CsTl3Cd2Ti2O8 (space group P-4) | MACE-MPA-0 (machine-learned potential) (remark: doubtful: the cell and its end members may not have kept one structure) | energy of mixing from Cs2CdTiO4 and Tl2CdTiO4 in the I-4 structure 9.936 meV/atom
CsTlCdTiO4 (space group I-4, No. 82) | DFT (LDA) (remark: doubtful: it includes the strain energy of another functional's geometry) | energy of mixing from Cs2CdTiO4 and Tl2CdTiO4 in the I-4 structure -3.860 meV/atom